Simulation summary

HSE06-D3(BJ)//r2SCAN+rVV10 run on amorphous SiO2 with 4.1 OH per nm², reaction O-H* + HfCp(NMe2)3 → O-Hf(C5H5)(NMe2)2* + HNMe2 (HfCp(NMe2)3 = (cyclopentadienyl)tris(dimethylamido)hafnium) at a full inhibitor layer of trimethoxy(propyl)silane (bound by Si(nPr)(OMe)3 + H* → SiC5H13O2* + CH4O; 2.8 per nm²), less one molecule per cell,, 1.45 nm² cell (remark: not checked against measurements; from a constrained structure, not a true saddle; one patch of a glass that a learned potential made; the slab has a lower form; the top may be a constrained point on the way into the layer) finished: transition-state energy (relative to the separated reactants) = 0.22 eV, shift of the transition-state energy by the inhibitor (inhibited less uninhibited surface, each at its best site) = 1.88 eV
optB88-vdW//r2SCAN+rVV10 run on bare ruthenium(0001), reaction [I]* + Ru(EtCp)2 → EtCp* + [I]Ru(EtCp) (Ru(EtCp)2 = bis(ethylcyclopentadienyl)ruthenium) at a full inhibitor layer of iodoethane (bound by EtI → C2H4* + I* + ½ H2; 2.5 per nm²), 1.57 nm² supercell (remark: not checked against measurements; from a constrained structure, not a true saddle) finished: transition-state energy (relative to the separated reactants) = 2.03 eV, activation barrier (from the adsorbed state) = 3.08 eV
HSE06-D3(BJ)//r2SCAN+rVV10 run on amorphous Si3N4 surface with 4.3 NH2 nm⁻² and 4.3 NH nm⁻², reaction N-H* + MoCl5 → N-MoCl4* + HCl at a full inhibitor layer of benzoic acid (bound by PhCOOH + NH2* → C7H5O2* + NH3; 4.3 per nm²), less one molecule per cell,, 1.16 nm² supercell (remark: not checked against measurements; its edge-sharing tetrahedra may be unusually reactive; one patch of a glass that a learned potential made; the slab has a lower form) finished: transition-state energy (relative to the separated reactants) = 1.20 eV, shift of the transition-state energy by the inhibitor (inhibited less uninhibited surface, each at its best site) = 2.46 eV, reaction energy (from the separated reactants to the adsorbed products) = 0.74 eV, reaction energy (from the separated reactants to the separated products) = -0.22 eV